Computed values

[DFT (r2SCAN)] MgAgCaSi2 (I-4m2): volume = 19.8 Å³ per atom
[DFT (PBEsol)] InAgZr (P63/mmc): volume = 19.8 Å³ per atom
[MS2] HgMg2STe2 (Imm2): volume = 30.3 Å³ per atom
[PET-OMat-S (machine-learned potential)] Ti2Zr3TaN6 (P-3m1): volume = 11.1 Å³ per atom
[DFT (PBEsol)] GeSn3 (Cmme): volume = 33.5 Å³ per atom
[MACE-MPA-0 (machine-learned potential)] Mn3VNb2 (P4/mmm), under biaxial strain of +3% in the (110) plane: volume = 14.0 Å³ per atom
[DFT-LDA] Ga2Au2P2SbAs (P2): volume = 22.0 Å³ per atom
[SevenNet-l3i5 (machine-learned potential)] Ga3NiLa (I-4m2): volume = 18.9 Å³ per atom